First-principles data

According to r2SCAN+U, CoAc2CaO6 (space group P2_1/c) has an electron mass (along b) of 5.6 m_e and an electron mass (at 8° from c) of 31 m_e.

At the r2SCAN+rVV10 level, PuLi2I6 (space group P-31m) shows an electron mass (in the ab plane) of 7.4 m_e and an electron mass (along c) of 46 m_e.